First-principles data

Q: What does DFT-r2SCAN give for the monoclinic Sn₃CuAu₂(100) surface (space group C2/m, No. 12) (13.0 Å film)?
A: The work function φ is 4.60 eV.

Q: What does DFT-r2SCAN give for the tetragonal Fe₂EuP₂(101) surface (space group I4/mmm, No. 139) (3.5 Å film)?
A: The work function φ is 4.41 eV.

Task: estimate the DFT-PBEsol result for the tetragonal InNi₂La₂(100) surface (space group P4/mbm, No. 127) (7.5 Å film).
Answer: work function φ 2.67 eV

Q: What does DFT-r2SCAN give for the orthorhombic TiZrSi₄(100) surface (space group Pmma, No. 51) (7.2 Å film)?
A: The work function φ is 4.37 eV.

Task: estimate the r²SCAN+rVV10 result for the tetragonal Cr₄Mo(110) surface (space group I4/m, No. 87) (9.1 Å film).
Answer: work function φ 3.95 eV

Q: What does DFT-HSE06 give for the (10-10) surface of AgIn (space group P6/mmm) (8.2 Å film) (remark: doubtful)?
A: The work function φ is 4.04 eV.

Q: What does DFT-PBEsol give for the monoclinic PdHf₂Si₂(100) surface (space group C2/m, No. 12) (13.4 Å film)?
A: The work function φ is 4.23 eV.

Task: estimate the DFT (LDA) result for the trigonal Ru₆MoW(101̄1) surface (space group P3̄m1, No. 164) (8.3 Å film).
Answer: work function φ 4.79 eV

Q: What does DFT-PBEsol give for a (110) film of ScLa₂ (about 10 Å thick, with Ag for the outermost La)?
A: The work function φ is 3.57 eV.

Task: estimate the DFT-HSE06 result for the tetragonal Sc₄O₅(001) surface (space group I4/m, No. 87) (6.5 Å film).
Answer: work function φ 1.56 eV

Task: estimate the optPBE-vdW result for a (100) film of La₂MgP₂ (about 12 Å thick (on the ordered crystal's own axes)).
Answer: work function φ 3.20 eV

Q: What does DFT-HSE06 give for a (001) film of Mg4PdBi (about 10 Å thick (on the ordered crystal's own axes), with In for the outermost Mg)?
A: The work function φ is 3.89 eV.

Task: estimate the HSE12s result for the tetragonal SnY₅S₄(001) surface (space group I4/m, No. 87) (11.2 Å film).
Answer: work function φ 2.85 eV

Q: What does DFT-HSE06 give for the cubic Ga₂CoRu(110) surface (space group Fm3̄m, No. 225) (8.3 Å film)?
A: The work function φ is 4.74 eV.

Q: What does DFT-PBEsol give for the monoclinic Nb₂O₂F₃(001) surface (space group C2/c, No. 15) (5.4 Å film)?
A: The work function φ is 4.67 eV.

Q: What does DFT-HSE06 give for a (101) film of YMg₅ (about 13 Å thick ({301} on the underlying tetragonal axes))?
A: The work function φ is 3.55 eV.